r2SCAN run on S at the (10-11)[1-210] symmetric tilt grain boundary of hcp Ru, segregation site: most compressed Ru, boundary area per solute atom = 0.66 nm² (remark: this method missed its lab check) finished: E_seg vs. substitutional solute in bulk Ru (E_seg < 0: segregation favored) = -1.06 eV